According to r2SCAN, a-SiO2/a-InGaZnO4 interface with a nearby oxygen vacancy (at a depth of 0.1 Å in amorphous SiO2 from interface 2) (remark: one site in one model; one charge is only metastable; a nearby site is lower; a lower state of another sort isn't counted; the same calculation in HSE06 missed its lab check) has an ε(+2/+1) − E_VBM, a-InGaZnO4 of 1.54 eV.
According to HSE06, interstitial O near the interface of amorphous HfO2 on amorphous InGaZnO4 (1.6 Å into the amorphous InGaZnO4 from interface 1, bonded to 1 In + 1 O + 1 Zn at charge 0, bonded to 1 Hf + 1 In + 1 Zn at charge -2) (remark: one site in one model; a metastable level; includes a wider rearrangement of the stack; not converged with the cell's size; this method missed its lab check) has an ε(-1/-2) − E_VBM, a-InGaZnO4 of 1.32 eV, a CTL (-1/-2) depth below the a-InGaZnO4 CBM of 1.30 eV, an ε(-1/-2) − E_VBM, a-HfO2 of 1.07 eV and a CTL (-1/-2) depth below the a-HfO2 CBM of 4.49 eV.
According to HSE06, substitutional carbon (C_O) with additional hydrogen near the a-Al2O3/a-InGaZnO4 heterointerface (at a depth of 3.5 Å in amorphous InGaZnO4 from interface 2) (remark: one site in one model; a metastable level; includes a wider rearrangement of the stack; an unsure charge correction; this method missed its lab check) has an ε(+4/+3) − E_VBM, a-InGaZnO4 of 1.42 eV.